First-principles data

Task: estimate the r2SCAN result for BaAgZn [P6$_{3}$/mmc].
Answer: formation enthalpy -0.25 eV/atom

Task: estimate the HSE06 result for La2B4O9 [P-1].
Answer: theoretical smallest valence-to-conduction band separation at the same k-point 6.92 eV, theoretical E$_{g}$^SOC 6.91 eV, mass density 5.00 g/cm3 and energy above the convex hull of competing phases 5 meV per atom

Q: What does r2SCAN, harmonic give for Ba$_{2}$CuScO$_{4}$ [P4/mmm]?
A: The r2SCAN wavenumber of the lowest Γ-point optical phonon (negative when imaginary) is 79 cm-1, the r2SCAN maximum zone-center phonon frequency without the nonanalytic correction is 683 cm-1, the lowest cell-doubling phonon frequency (r2SCAN, negative if imaginary) is 26 cm-1, the r2SCAN most negative phonon frequency (0 if no imaginary modes) is 0 cm-1, the maximum phonon frequency (r2SCAN) is 745 cm-1 and the ⟨ω$_{ph}$⟩ (r2SCAN) is 263 cm-1.

Task: estimate the r2SCAN, with the LDA for the positron result for face-centered cubic Co.
Answer: defect-free positron lifetime τ$_{bulk}$ 93.5 ps

Q: What does r2SCAN give for Dy2Nb3Si4 [Pnma] (remark: 4f moments left out)?
A: The magnetic moment per atom is 0.00 μB/atom.

Q: What does r2SCAN give for the (10-10) surface of KLa12Ag3Ge4S28 [P3]?
A: The surface energy is 0.64 J/m2.

Task: estimate the r2SCAN result for Y$_{6}$Te$_{5}$Se [C2/m].
Answer: magnetic moment per atom 0.00 μB/atom

Task: estimate the r2SCAN result for Ca$_{2}$Pd$_{4}$Ge$_{3}$ [Cmcm].
Answer: formation enthalpy -0.63 eV/atom